Computed values

PBE run on PdNi3Ge2Si2 (space group Pm), +2% biaxial strain in the (001) plane, other dimensions held finished: mean nearest-neighbour distance = 2.370 Å, shortest bond length from Ge to its first coordination sphere = 2.349 Å, distance from germanium to the furthest atom in its first coordination sphere = 2.844 Å
PBE run on orthorhombic Nb1 O6 Pb2 Sc1 (space group Pmm2), (010) in-plane biaxial strain of -4.5%, no out-of-plane cell relaxation finished: mean nearest-neighbour distance = 2.021 Å, shortest bond length from Sc to its first coordination sphere = 1.958 Å, distance from scandium to the furthest atom in its first coordination sphere = 2.131 Å
r2SCAN run on monoclinic Ge2 Si2 V3 W1 (space group Pm), +1.5% shear, axes [010] and [100] finished: mean nearest-neighbour distance = 2.519 Å, shortest bond length from Si to its first coordination sphere = 2.499 Å, distance from silicon to the furthest atom in its first coordination sphere = 3.063 Å
PBEsol run on PbSiGe2 (space group P3m1), on the lattice of SnSiGe2 finished: mean nearest-neighbour distance = 2.466 Å, average distance from the Pb site to its 4 nearest neighbors = 2.615 Å
PBE run on Fe1 Se1, atomically thin sheet, uniaxial strain εxx = +2%, x ∥ shortest lattice vector (remark: doubtful) finished: mean nearest-neighbour distance = 2.305 Å, thickness between the outermost atoms = 2.767 Å, shortest bond length from Se to its first coordination sphere = 2.305 Å, distance from selenium to the furthest atom in its first coordination sphere = 2.321 Å, in-plane transverse strain = -0.724 %
PBE run on zinc-blende CdTe (space group F-43m), -4.5% uniaxial strain along [111], other dimensions held finished: mean nearest-neighbour distance = 2.811 Å, shortest bond length from Te to its first coordination sphere = 2.811 Å, distance from tellurium to the furthest atom in its first coordination sphere = 2.829 Å
PBEsol run on IrCu (space group P-6m2), on the lattice of CoCu finished: mean nearest-neighbour distance = 2.457 Å, average distance from the Ir site to its 12 nearest neighbors = 2.489 Å
PBEsol run on orthorhombic Si1 Zr1 (space group Pnma), lattice parameters set to TiSi values finished: mean nearest-neighbour distance = 2.452 Å, average distance from the Zr site to its 7 nearest neighbors = 2.607 Å